First-principles data

Compound & Space group & System & Method & Work function [eV] \\
\hline
TaTc$_{24}$Sn$_{4}$ (310) & I-43m, cubic & - & DFT (r2SCAN) & 4.38 \\
BaPdIn2 & Cmcm & (041) surface & DFT (r2SCAN) & 3.10 \\